First-principles data

[r²SCAN] NaCdF3 [#161], +2% strain along the [11-20] axis, no transverse cell relaxation: median energy of the optical transitions = 12.65 eV, energy relative to the unstrained cell = 1.141 meV/atom, uniaxial stress, positive in tension = 1.742 GPa
[SevenNet-l3i5 (machine-learned potential)] La4NiAg2Ga [#166]: bulk modulus = 50 GPa
[GGA-PBEsol] HfZrO4 [Cmmm]: formation energy = -3.56 eV per atom
[r²SCAN] Ca5TaSb3O15 [P3m1]: formation energy = -2.55 eV per atom
[GGA-PBEsol] Yb2O2S [P-3m1], at 12 GPa (remark: 4f levels left out): hole mass (harmonic mean over directions) = 0.848 m_e
[GGA-PBEsol] Ba6AlPbSb [P-6]: volume = 41.4 Å³ per atom
[HSE] IrF4 [#43], (100)-plane biaxial strain: -0.5%: largest spin moment on one atom = 0.738 μB
[PET-OMat-S (machine-learned potential)] NaLi2MoO4 [#121] (remark: doubtful: it relaxed to a cell whose proportions differ from the given one's by over 8%): elastic constant C44 = 31.31 GPa, Poisson's ratio (Hill average) = 0.311, longitudinal speed of sound in a polycrystal = 4.783 km/s, transverse speed of sound in a polycrystal = 2.502 km/s, elastic Debye temperature = 357.8 K